DFT-HSE06 gives MgZr(BO3)2 (R-3) a calculated least direct gap of 6.22 eV, a density of 3.91 g/cm³ and an energy above competing phases of 28 meV/atom.

DFT-HSE06 gives Bi2CdO4 (P-1) a calculated least direct gap of 3.85 eV and a calculated band gap with spin-orbit coupling of 3.33 eV.

r²SCAN+rVV10 gives AuIn₅Se₈ (No. 35) (spin-unpolarized) a calculated least direct gap of 0.84 eV.

DFT-HSE06 predicts that Y₂FeCrO₆ (No. 14) has a calculated least direct gap of 3.53 eV.

DFT-HSE06 predicts that low-temperature monoclinic BaBiO₃ (No. 14) has a calculated least direct gap of 1.79 eV.

DFT-HSE06 gives calcite-type GaBO₃ (No. 167) a calculated least direct gap of 6.36 eV.

r²SCAN+U gives Fe₉Ti₃O₁₆ (No. 2) a calculated least direct gap of 1.11 eV.

DFT-HSE06 gives Lu₂ZrO₅ (No. 15) a calculated least direct gap of 6.02 eV, a calculated band gap with spin-orbit coupling of 5.92 eV, a density of 7.88 g/cm³ and an energy above competing phases of 60 meV/atom.

DFT-HSE06 predicts that MgHfO₃ (No. 148) has a calculated least direct gap of 6.81 eV, a density of 7.25 g/cm³ and an energy above competing phases of 55 meV/atom.

DFT-r2SCAN gives LaIrO₄ (No. 14) a calculated least direct gap of 0.48 eV.

DFT-HSE06 predicts that InAsO4 (Cmcm) has a calculated least direct gap of 3.72 eV, a calculated band gap with spin-orbit coupling of 3.52 eV, a density of 5.30 g/cm³ and an energy above competing phases of -83 meV/atom.

DFT-HSE06 predicts that GaAlN₂ (No. 26) has a calculated least direct gap of 4.38 eV.

DFT-r2SCAN gives AgCd₂InS₄ (No. 31) a calculated least direct gap of 1.25 eV.

DFT-HSE06 predicts that La₂Ti₂O₇ (No. 36) has a calculated least direct gap of 4.62 eV and a calculated band gap with spin-orbit coupling of 4.45 eV. Experiment gives La2Ti2O7 (P21) an optical gap of 4.0 eV.

HSEsol gives chalcopyrite AgGaSe₂ (No. 122) a calculated least direct gap of 1.35 eV, a density of 5.77 g/cm³ and an energy above competing phases of -60 meV/atom. Experiment gives it a band gap of 1.8 eV (chalcopyrite, 298 K) and a density of 5.84 g/cm³ (chalcopyrite, X-ray).

DFT-HSE06 predicts that CaNb₂O₆ (No. 51) has a calculated least direct gap of 4.14 eV, a calculated band gap with spin-orbit coupling of 3.70 eV, a density of 4.05 g/cm³ and an energy above competing phases of 62 meV/atom. In the lab, CaNb2O6 (Pbcn) shows a density of 4.72 g/cm³.

DFT-HSE06 predicts that ZnAlAsS (No. 29) has a calculated least direct gap of 2.91 eV, a calculated band gap with spin-orbit coupling of 2.84 eV, a density of 3.87 g/cm³ and an energy above competing phases of 7 meV/atom.

DFT-HSE06 gives Rb₂Zn₂O₃ (No. 12) a calculated least direct gap of 3.06 eV and a calculated band gap with spin-orbit coupling of 3.06 eV.

DFT-HSE06 gives Ag₂SiS₃ (No. 14) a calculated least direct gap of 2.71 eV and a calculated band gap with spin-orbit coupling of 2.51 eV.

DFT-HSE06 predicts that CuPt-ordered GaAlAs2 (R3m) has a calculated least direct gap of 1.72 eV.

r²SCAN+rVV10 predicts that KLi₂AsSe₄ (No. 121) has a calculated least direct gap of 1.16 eV.

DFT-HSE06 gives InAl₂P₃ (No. 44) a calculated least direct gap of 2.33 eV and a calculated band gap with spin-orbit coupling of 2.20 eV.

DFT-HSE06 gives GeAs2Te4 (R-3m) a calculated least direct gap of 0.72 eV.

DFT-HSE06 gives Na₃YBr₆ (No. 14) a calculated least direct gap of 5.54 eV.

DFT-HSE06 gives Cd₂BeO₃ (No. 36) a calculated least direct gap of 2.41 eV, a density of 6.47 g/cm³ and an energy above competing phases of 60 meV/atom.

r²SCAN+U predicts that BaFeF₄ (No. 36) has a calculated least direct gap of 3.35 eV and a calculated band gap with spin-orbit coupling of 3.35 eV.

DFT-HSE06 gives BaSrGdNbO₆ (No. 4) a calculated least direct gap of 4.65 eV.

HSE06+D3 predicts that chalcopyrite CdSiAs2 (I-42d) has a calculated least direct gap of 1.69 eV, a calculated band gap with spin-orbit coupling of 1.64 eV, a density of 5.24 g/cm³ and an energy above competing phases of -45 meV/atom. Experiment gives it a band gap of 1.52 eV (chalcopyrite, 300 K, direct, undoped), a band gap of 1.55 eV (chalcopyrite) and a density of 5.117 g/cm³ (chalcopyrite, X-ray).

DFT-HSE06 gives CdBe₂Se₃ (No. 43) a calculated least direct gap of 3.36 eV, a calculated band gap with spin-orbit coupling of 3.25 eV, a density of 4.99 g/cm³ and an energy above competing phases of 58 meV/atom.

DFT-HSE06 predicts that Mg₂Cd₃Se₅ (No. 119) has a calculated least direct gap of 2.25 eV and a calculated band gap with spin-orbit coupling of 2.12 eV.

r²SCAN0 predicts that Ba₇PbAl₁₆O₃₂ (No. 143) has a calculated least direct gap of 7.09 eV, a density of 4.28 g/cm³ and an energy above competing phases of 8 meV/atom.

DFT-HSE06 predicts that In₆ReO₁₂ (No. 148) has a calculated least direct gap of 1.31 eV.